First-principles data

Formula; Space group; Case; Method; Remark; Result
AgInSnO4; I-4; -; r²SCAN; doubtful; "direction-averaged optical dielectric constant 4.169; n_avg (long-wavelength limit, mean over directions) 2.042"
Rb3AgF4; Immm, #71; -; r²SCAN; -; "direction-averaged optical dielectric constant 2.297; n_avg (long-wavelength limit, mean over directions) 1.516"
PbSn2ZnS4; Cm, #8; +3% biaxial strain in (100), no Poisson relaxation; GGA-PBEsol; doubtful; "direction-averaged optical dielectric constant 11.12; n_avg (long-wavelength limit, mean over directions) 3.335"
BaAlGaTe4; P-42m, #111; -; DFT-LDA; doubtful; "direction-averaged optical dielectric constant 8.515; n_avg (long-wavelength limit, mean over directions) 2.918"
Ag2PbCdCl6; R3, #146; -; SOGGA; -; "direction-averaged optical dielectric constant 4.397; n_avg (long-wavelength limit, mean over directions) 2.097; birefringence (ne − no) -0.024"
InScGaAl2N5; Cm, #8; -; GGA-PBEsol; -; "direction-averaged optical dielectric constant 6.011; n_avg (long-wavelength limit, mean over directions) 2.452"
yttrium(III) selenide (Y2Se3); C2/c, #15; -; r²SCAN; -; "direction-averaged optical dielectric constant 6.482; n_avg (long-wavelength limit, mean over directions) 2.546"
BeZn2CdTe4; P-42m, #111; -; PBEsol+U; -; "direction-averaged optical dielectric constant 8.449; n_avg (long-wavelength limit, mean over directions) 2.907"
CsK3BeBi2; R3m, #160; -; GGA-PBEsol; doubtful; "direction-averaged optical dielectric constant 5.695; n_avg (long-wavelength limit, mean over directions) 2.386"
FrTlInCl3; Cmmm, #65; -; GGA-PBEsol; -; "direction-averaged optical dielectric constant 3.884; n_avg (long-wavelength limit, mean over directions) 1.971"
Cu2CdCl4; P-42m, #111; -; GGA-PBEsol; doubtful; "direction-averaged optical dielectric constant 4.486; n_avg (long-wavelength limit, mean over directions) 2.118"
Mg2Zn2SeS3; C2; -; r2SCAN+D3(BJ)-ATM; -; "direction-averaged optical dielectric constant 4.681; n_avg (long-wavelength limit, mean over directions) 2.164"